Calculated properties

1. Zr2N2O (I4/mmm), biaxial ε∥ = +3%, (100) plane: evGW0@r²SCAN calculated bandgap 3.13 eV